DFT results

crystal, space group, case, theory, remark, E_vac − E_F [eV]
CrCo3, -, "(0001)-oriented slab, about 8 Å thick, with Ir for the outermost Co", PBEsol+SOC, -, 5.46
TiSi, Cmcm, "(010) surface, 9.3 Å film", vdW-DF2, -, 3.89
FePt2, -, "(10-10) film, about 15 Å thick, with Os for the outermost Fe", HSE06 hybrid DFT, doubtful, 4.93
Zr5In, Cmmm, "(100) slab, 6.6 Å film", r2SCAN meta-GGA, -, 3.77
Ta3WSe8, Cm, "sheet, 1 layer", r²SCAN+D3(BJ), -, 5.45
SrMg2SnSi, I4mm, "(100) slab, 4.6 Å film", DFT-LDA, -, 2.71
RuB, P63/mmc, "(10-10) surface, 4.9 Å film", HSE12s, -, 5.27
MgNbCo2, -, "(110)-oriented slab, about 9 Å thick, with Ir for the outermost Co", DFT (PBEsol), -, 4.26
VCrFe2, F-43m, "(110) surface, 8.0 Å film", SOGGA, -, 4.86
MgTi2Pt2, P4/mbm, "(100) slab, 7.5 Å film", HSE12s, -, 4.21
MnAu3, P63/mmc, "(0001) slab, 7.0 Å film", r2SCAN meta-GGA, not the ground state, 4.74
Sc3RhPd2Ga3, P-62m, "(10-10) slab, 6.3 Å film", r2SCAN meta-GGA, -, 3.60
HfTiCu, P4/nmm, "(100) slab, 7.6 Å film", optB88-vdW, -, 3.74
RuAgCu2, -, "(11-20)-oriented slab, about 8 Å thick, with Pt for the outermost Ag", r2SCAN meta-GGA, -, 4.76
Fe2Ir3, R-3m, "(10-11) surface, 4.6 Å film", DFT (PBEsol), -, 5.01
ScPd6Sn2, P-62m, "(10-10) slab, 6.5 Å film", r²SCAN+SOC, -, 4.63
Zr2TiSe6, -, 2D form, DFT (PBEsol), -, 5.33
Zr2Zn3, Fdd2, "(100) slab, 9.3 Å film", HSE12s, -, 3.69
Ca3Ga4Si2, C2/m, "(001) slab, 16.5 Å film", r²SCAN+D3(BJ)-ATM, -, 3.81
YSc2Pd3, P4/mmm, "(101) slab, 9.4 Å film", HSE06 hybrid DFT, -, 3.38
MgSn2Sb2, Cmc21, "(100) slab, 7.1 Å film", DFT-LDA, -, 4.46
MgHfZrPd, P4mm, "(110) slab, 6.9 Å film", DFT (PBEsol), -, 3.86
Au4Cu3, I4/mmm, "(100) surface, 4.4 Å film", WC, -, 4.70
Fe2HfSi2, Pbcm, "(010) slab, 6.9 Å film", r2SCAN meta-GGA, doubtful, 4.19
Hf4CoBi2, I4/mcm, "(100) slab, 10.9 Å film", r2SCAN meta-GGA, -, 4.27
ordered CoGe0.2Si0.8, P4/m, "(110) slab, 4.5 Å film", r2SCAN meta-GGA, -, 4.73
Ti4GeSi, P4/mcc, "(101) surface, 7.7 Å film", DFT-LDA, -, 3.72
Mo2CoNi2Si4, P-3m1, "(11-20) surface, 7.5 Å film", optPBE-vdW, -, 4.60
YFeB, P4/nmm, "(100) slab, 3.5 Å film", mBEEF, doubtful, 4.06
FeCo3Ni8, P-31m, "(10-10) surface, 7.4 Å film", DFT (PBEsol), -, 4.56
Pt5Ag6, C2/m, "(100) slab, 9.1 Å film", HSE06 hybrid DFT, doubtful, 5.23
Ta2VFe, Fm-3m, "(110) slab, 4.3 Å film", HISS, doubtful, 4.64